Computed values

formula & symmetry & theory & computed E$_g$ [eV] \\
\hline
Sc3TiN3 & Cm & PBEsol & 0.0 \\